First-principles data

According to r2SCAN+rVV10, Sr2BiScO6 in P21/c has a cell volume per atom of 13.7 Å³ per atom. At the hybrid DFT (HSE06) level, LiCaAlN2 in P-1 shows a calculated direct band gap of 3.75 eV. At the r2SCAN+U+rVV10 level, NiVTcO7 in P213 shows a compression modulus of 14 GPa. According to r2SCAN+rVV10, Ni8PdCu in P4/m has a net magnetization of 0.60 Bohr magnetons per atom.